DFT results

Formula, Case, Method, "Shortest H-Si distance (adsorbate H, surface Si) [Å]"
atomic H adsorbed on Si-terminated tetragonal MoSi2(112) precovered with 1.6 N(CH3)2 per nm², in-plane cell area 1.24 nm², rev-vdW-DF2, 1.51